Simulation summary

crystal & space group & case & method & C$_Q$(⁷³Ge) [MHz] & net spin within the atom's Voronoi cell [electrons] \\
\hline
rutile GeO$_2$ & P4$_2$/mnm & Ni substituting for Ge, charge -1, spin 1/2, about D2h symmetry, nucleus: Ge with 6 O at 1.81 to 1.92 Å, 3.43 Å from the atom with the most spin, mean of 4 alike & r2SCAN on HSE06 geometries & 29.1 & 0.003 \\